First-principles data

With r²SCAN-D4//ωB97X-D3(BJ), we obtain for the gas-phase dissociation AlMe(SH) → Al(SH) + CH3 (remark: not checked against measurements) a bond strength (BDE, 0 K) of 1.85 eV.

Calculations on the gas-phase dissociation PCl2(NEtMe) → PCl(NEtMe) + Cl with CCSD(T)//ωB97X-D3(BJ) (remark: not checked against measurements) yield a bond strength (BDE, 0 K) of 3.48 eV.

Calculations on the gas-phase dissociation GaMe2(nBu) → GaMe(nBu) + CH3 with r²SCAN-D4//ωB97X-D3(BJ) (remark: not checked against measurements) yield a bond strength (BDE, 0 K) of 2.98 eV.

With CCSD(T)//ωB97X-D3(BJ), we obtain for the BH2(CO) + H channel of gas-phase BH3(CO) dissociation (remark: not checked against measurements) a bond strength (BDE, 0 K) of 3.34 eV.

With ωB97M-V//ωB97X-D3(BJ), we obtain for the Hf–S bond in gas-phase HfS (remark: not checked against measurements; includes a large, rough spin-orbit shift; an atom's spin-orbit lowering may be too small) a bond strength (BDE, 0 K) of 5.87 eV.

Calculations on gas-phase Rh(CO)(PF3) fragmentation yielding Rh(PF3) and CO with B2GP-PLYP-D3(BJ)//ωB97X-D3(BJ) (remark: not checked against measurements) yield a bond strength (BDE, 0 K) of 1.59 eV.

With B2GP-PLYP-D3(BJ)//ωB97X-D3(BJ), we obtain for the gas-phase dissociation MoCp(allyl) → Mo(allyl) + Cp (remark: not checked against measurements; a ground state's spin is unsure) a bond strength (BDE, 0 K) of 4.39 eV.

With r²SCAN-D4//ωB97X-D3(BJ), we obtain for the gas-phase dissociation Hdmae → CH2NMe2 + CH2OH (parent molecule: 2-dimethylaminoethanol) (remark: not checked against measurements) a bond strength (BDE, 0 K) of 3.02 eV.

Calculations on the SnF2Cl + F channel of gas-phase SnF3Cl dissociation with CCSD(T)//ωB97X-D3(BJ) (remark: not checked against measurements) yield a bond strength (BDE, 0 K) of 4.70 eV.

With PBE0-D3(BJ)//ωB97X-D3(BJ), we obtain for the gas-phase dissociation Zr(iPr)(OMe)3 → Zr(OMe)3 + iPr (remark: not checked against measurements) a bond strength (BDE, 0 K) of 2.53 eV.

With r²SCAN-D4//ωB97X-D3(BJ), we obtain for the gas-phase dissociation iPr-amd → CH3CNCH(CH3)2 + NiPr (parent molecule: the neutral radical of the N,N'-diisopropylacetamidinato ligand) (remark: not checked against measurements) a bond strength (BDE, 0 K) of 3.38 eV.

With ωB97M-V//ωB97X-D3(BJ), we obtain for the gas-phase dissociation C2HF5 → CHF2CF2 + F (parent molecule: pentafluoroethane) (remark: not checked against measurements) a bond strength (BDE, 0 K) of 5.40 eV.